{"compound": "monoclinic Sc2Zr3Co2", "space_group": "#12", "method": "HSE", "DOS near EF (about ±0.2 eV) [states/eV per atom]": 0.837}
{"compound": "rhombohedral ZnMn2TiO6", "space_group": "#146", "method": "OFR2", "remark": "doubtful: it includes the strain energy of another functional's geometry", "enthalpy of formation [eV per atom]": -2.18}
{"compound": "hexagonal LaFCl2", "space_group": "#194", "system": "-0.8% biaxial strain in the (0001) plane", "method": "HLE17", "remark": "doubtful", "calculated band gap Eg [eV]": 2.27}
{"compound": "TaNbO4", "space_group": "Pmn21", "method": "SCAN", "remark": "doubtful: it includes the strain energy of another functional's geometry", "enthalpy of formation [eV per atom]": -2.82}